- (100) HfF4 surface, reaction Hf(CO)2* + 4 F* → Hf vacancy + HfF4(CO)2(g) at a top Hf atom (originally bonded to 6 F), 1.52 nm² cell: ωB97M-V//r2SCAN+rVV10 (remark: not checked against measurements) etch product desorption energy 3.93 eV
- α-AlF3(01-12) carrying one AlF3 adspecies, reaction AlCl3* → AlCl3(g) at the added Al atom (originally bonded to 5 F), 1.92 nm² cell: rev-vdW-DF2//r2SCAN+rVV10 (remark: not checked against measurements; a state may be metastable) etch product desorption energy 2.37 eV